DFT results

Within SevenNet-l3i5 (machine-learned potential), tetragonal AlCu14Mn in #123 (remark: without LO-TO splitting) is found to have a highest optical phonon frequency at Γ of 297 cm-1.

cubic Ru7Zr in #225 was studied in PET-OMat-S (machine-learned potential) (remark: without LO-TO splitting), where its highest optical phonon frequency at Γ equals 229 cm-1.

Within rev-vdW-DF2, monoclinic CH3Cl in #14 (4 GPa) (remark: without LO-TO splitting) is found to have a highest optical phonon frequency at Γ of 3141 cm-1.

rhombohedral BiCa2O6Sn in #146 was studied in MACE-MPA-0 (machine-learned potential) (remark: without LO-TO splitting), where its highest optical phonon frequency at Γ equals 549 cm-1.